alpha-Al$_2$O$_3$, Ge substitutional on Al adjacent to a N substitutional on O, most stable configuration of each charge state by r²SCAN (remark: not checked against measurements) → relaxation volume in charge state 0 3.4 Å3, formation energy sensitivity to equibiaxial tensile strain in the (001) plane for the defect with charge 0, ∂E$_{form}$/∂ε -97 meV/%, minimum ∂E$_{form}$/∂ε over orientations, uniaxial tension along [100] with lateral relaxation, charge state 0 -43 meV/%, highest slope of formation energy vs. tensile strain among defect orientations, uniaxial stress along [100], charge 0 -24 meV/%